O vacancy with added NH near the interface of amorphous SiO₂ on β-Ga₂O₃(2̄01), 1.0 Å into the β-Ga2O3 from interface 1
functional: HISS
remark: one site in one model; the passivant doesn't stay bonded at the defect; not checked against measurements
binding energy (positive if bound) relative to a free NH radical (charge +1 before and after): 4.92 eV
binding energy (positive if bound) relative to a free NH radical (Fermi level at the VBM of β-Ga2O3): 1.63 eV

O vacancy with added NH near the interface of orthorhombic HfO₂(100) on amorphous SiO₂, 0.7 Å into the orthorhombic HfO2 from interface 1
functional: HSE06 hybrid DFT
remark: one site in one model; a lower state of another sort isn't counted; not checked against measurements
binding energy (positive if bound) relative to a free NH radical (Fermi level at mid-gap of orthorhombic HfO2): 3.29 eV